Crystal	System	Method	Remark	Result
amorphous 33.3In2O3-40MgO-26.7WO3 (mol%)	-	r2SCAN+rVV10	a learned potential made the glass; this method failed its lab check; its conductivities tend to be low	Allen-Feldman thermal conductivity (600 K) 0.795 W/(m K)
a-Si45C25N30 (density 2.381 g/cm³)	-	r2SCAN+rVV10	a learned potential made the glass; this method failed its lab check; its conductivities tend to be low	Allen-Feldman thermal conductivity (600 K) 1.34 W/(m K)
amorphous 52In2O3-48Ga2O3 (mol%)	-	r2SCAN+rVV10	a learned potential made the glass	mean Born charge (Ga) 2.98 e; mean Born charge (In) 3.26 e; mean Born charge (O) -2.08 e
a-Si21C72H7 (density 1.979 g/cm³)	-	r2SCAN+rVV10	a learned potential made the glass	pressure -1.9 GPa
amorphous 77.1SiO2-11.7P2O5-11.2SrO (mol%)	-	r2SCAN+rVV10	a learned potential made the glass; the cells have voids	harmonic heat capacity (100 K) 0.262 J/(g K); harmonic heat capacity (150 K) 0.397 J/(g K); harmonic heat capacity (200 K) 0.509 J/(g K); harmonic heat capacity (250 K) 0.602 J/(g K); harmonic heat capacity (300 K) 0.681 J/(g K); harmonic heat capacity (400 K) 0.802 J/(g K)
amorphous 69.3ZrO2-22.9Ta2O5-7.8Y2O3 (mol%)	-	r2SCAN+rVV10	a learned potential made the glass; this method failed its lab check; its conductivities tend to be low	Allen-Feldman thermal conductivity at 300 K 0.861 W/(m K); thermal diffusivity at 300 K 0.361 mm²/s
a-Ge26Te50Se24	-	r2SCAN+rVV10	a learned potential made the glass	harmonic heat capacity (500 K) 0.242 J/(g K); harmonic heat capacity (600 K) 0.243 J/(g K)
amorphous Si78N17O5 at 2.291 g/cm³	-	r2SCAN+rVV10	a learned potential made the glass	harmonic heat capacity (500 K) 0.875 J/(g K); harmonic heat capacity (600 K) 0.907 J/(g K)
amorphous 28.9Al2O3-51.9ZnO-19.3In2O3 (mol%)	-	r2SCAN+rVV10	a learned potential made the glass	density 5.10 g/cm³
a-Al42.86N14.29O42.86	C at the O position, arithmetic mean over sites	HSE	this method missed its lab check in oxides; a learned potential made the glass	vertical level above valence band (charge -1 to 0) 0.77 eV; vertical level below conduction band (charge -1 to 0) 3.78 eV; vertical level above valence band (charge -2 to -1) 1.57 eV; vertical level below conduction band (charge -2 to -1) 3.00 eV
a-Ge22.22Sb22.22Se55.56	-	r2SCAN+rVV10	a learned potential made the glass; its conductivities tend to be high	Cahill-Pohl minimum thermal conductivity at 300 K 0.29 W/(m K); Cahill-Pohl minimum thermal conductivity at high temperature 0.30 W/(m K); longitudinal speed of sound 2.43 km/s; transverse speed of sound 1.33 km/s
amorphous 52Ta2O5-26Ga2O3-22Bi2O3 (mol%)	-	r2SCAN+rVV10	a learned potential made the glass; this method failed its lab check; its conductivities tend to be low	Allen-Feldman thermal conductivity (600 K) 0.716 W/(m K)